Simulation summary

Within r2SCAN+rVV10//rev-vdW-DF2, C2H2 adsorbed on Al/Cu-terminated θ-CuAl2(101) (remark: the same calculation in rev-vdW-DF2 missed its lab check on binding energies) is found to have a harmonic free energy of adsorption at 10 Pa (200 °C) of -0.98 eV, a harmonic free energy of adsorption at 10 Pa (300 °C) of -0.72 eV and a harmonic free energy of adsorption at 10 Pa (400 °C) of -0.47 eV. Within LC-ωPBE-D3(BJ)/SMD//B3LYP-D4, OH⁻-induced Si–Si cleavage of SiH2(SiH3)-SiH3 in water (cluster model for Si) (1 additional explicit water molecule(s), etchant 1 mol/L, associative pathway) (remark: this method missed its lab check; the vibrations don't confirm a saddle; with so few waters the separated reactants lie too high, so the etchant seems too reactive) is found to have a Gibbs energy of the first transition state relative to the separated reactants (Si-O forms, 25 °C) of 38.7 kJ/mol. Within rev-vdW-DF2, an ordered monolayer of the sulfonic acid C6H6O3S (R-SO3H → RSO3* + H*, R = phenyl, H* on a surface anion) on bare m-HfO2(001) surface (remark: this kind of calculation missed its lab check; at one density or more, includes a rearrangement of the surface) is found to have a packing density with the lowest energy per molecule (out of 2.53 and 3.79) of 2.53 molecules/nm². Within binary-encounter-Bethe (BEB) theory on G0W0 levels//ωB97X-D3(BJ), gaseous Ge(NMe2) (name: (dimethylamido)germanium) (remark: this method missed its lab check) is found to have a peak total electron-impact ionization cross section of 12.8 Å². Within r2SCAN+rVV10, the band of the bend of OH bonded to Hf and Si (one mode per cell) at the reacting site before the step O-HfCl3* + H2O2 → O-HfCl2(OOH)* + HCl (earlier: HfCl4 binds at O-H and loses Cl as HCl) on α-cristobalite SiO2(101) with 4.9 single silanols per nm² (1.6 nm² cell) (remark: such values missed their lab check in r2SCAN+rVV10) is found to have a harmonic wavenumber of 1136 cm-1 and a harmonic wavenumber with D in place of H of 870 cm-1. Within HSE06-D3(BJ)//r2SCAN+rVV10, the reaction H2O(g) → OH* + H* (dissociative adsorption; OH goes to the In atom and H to the N atom) at two top atoms that face each other across a trough (bare In and bare N) on adsorbate-free InN(10-10) (1.61 nm² surface cell) (remark: not checked against measurements) is found to have an adsorption energy before reaction (negative if bound) of -0.82 eV and a reaction energy (from the separated reactants to the product) of -2.04 eV. Within DD-PBE0 on HSE06 geometries, iridium replacing aluminum in alpha-aluminium oxide (R-3c, rhombohedral) (charge -2, spin 1, about C3 symmetry, nucleus: Al with 6 O at 1.81 to 2.08 Å, 2.76 Å from the atom with the most spin, mean of 3 alike) (remark: this charge is never the stable one) is found to have a quadrupole coupling eQVzz/h of ²⁷Al of -3.10 MHz and a net spin on the atom (in its Voronoi cell) of 0.000 electrons. Within ωB97M-V/SMD//B3LYP-D4, the aqueous cleavage of the Si-N bond of Si(NHSiH3)3-NH2 (a cluster model of silicon nitride) by the HO2⁻ anion with its O-O bond intact (3 additional explicit water molecules, 1 M etchant, associative mechanism) (remark: this method missed its lab check; in ωB97M-V/SMD it lies below a neighboring minimum, so is no barrier from that side) is found to have a Gibbs energy of the third transition state relative to the separated reactants (Si-N breaks, 25 °C) of 8.0 kJ/mol.